First-principles data

compound, space group, theory, enthalpy of mixing ΔH_mix from the Pm end members CdAl4SbAs3Se and CdAl4SbP3Se [meV/atom]
CdAl4SbAsP2Se, Pm, HSE06, 0.104